formula	case	method	Hf–F distance (bond broken in the reaction) [Å]	Mayer bond order (MBO) of the Hf–F bond cleaved during the reaction	Ga–C distance (bond broken in the reaction) [Å]	Mayer bond order (MBO) of the Ga–C bond cleaved during the reaction	distance between the Hf and C atoms that become bonded in the reaction [Å]	MBO(Hf–C) for the bond formed during the reaction
product complex of the vapor-phase ligand redistribution HfF4 + Ga(CH3)3 → Hf(CH3)F3 + Ga(CH3)2F	multiplicity: singlet	ωB97X-D3(BJ)	2.11	0.50	4.26	0.00	2.20	1.07